First-principles data

Ta2Ru4CoNi (P4/mmm) (-3% uniaxial strain along [001]) was studied in CHGNet 0.3.0 (machine-learned potential) (remark: doubtful: it relaxed to a cell whose proportions differ from the given one's by over 8%), where its volume equals 14.2 Å³ per atom.
C<sub>4</sub>H<sub>4</sub>N<sub>8</sub>O<sub>2</sub> (P2<sub>1</sub>/c) (under 1.5 GPa) was studied in r2SCAN+D3(BJ) (remark: without LO-TO splitting), where its highest zone-center phonon frequency equals 3379 cm⁻¹.
Within DFT-r2SCAN, Cs2NaVI6 (P-3m1) is found to have a formation energy of -1.43 eV per atom.
AlFeNi2C (P4/mmm) was studied in optB86b-vdW, where its net magnetic moment equals 0.20 μB per atom.
Within DFT (LDA), BaIrPtO<sub>6</sub> (P312) (+0.5% biaxial strain parallel to (0001)) (remark: doubtful) is found to have an energy relative to the unstrained cell of 0.579 meV/atom and a mean in-plane stress, positive in tension of 1.245 GPa.
Within DFT-r2SCAN, Ag<sub>2</sub>CuAu<sub>3</sub> (P3m1) is found to have a density of 14.47 g/cm³, a lattice constant a of 2.876 Å, a lattice constant c of 13.94 Å and a mean distance from the Au site to its first shell of neighbours of 2.885 Å.
Within MEAM (force field), MnFe5CoNi (Immm) (+3% biaxial strain in the (001) plane) is found to have an energy relative to the unstrained cell of 9.948 meV/atom and a mean in-plane stress, positive in tension of 4.648 GPa.
Within rev-vdW-DF2, Ga<sub>2</sub>STe<sub>2</sub> (C2/m) (under +1.2% shear between [001] and [010]) is found to have a hole mass (harmonic mean over directions) of 0.352 m_e, an energy relative to the unstrained cell of 0.104 meV/atom and a shear stress of 0.088 GPa.
Pt<sub>3</sub>Ni<sub>4</sub> (R3) was studied in PET-OMat-S (machine-learned potential) (remark: without LO-TO splitting), where its highest zone-center phonon frequency equals 219 cm⁻¹.
Within PET-OMAD-S (machine-learned potential), RhTi<sub>7</sub> (Fm-3m) is found to have a volume of 15.9 Å³ per atom.
Sn4Hg2S3Te3 (Pm) (at 2 GPa) was studied in DFT-r2SCAN, where its theoretical band gap equals 0.58 eV.
Within DFT-PBEsol, MgPdGa (I4mm) is found to have an elastic constant C13 of 70.09 GPa, an elastic constant C33 of 109.5 GPa, an elastic constant C44 of 71.86 GPa and a Poisson's ratio (Hill average) of 0.307.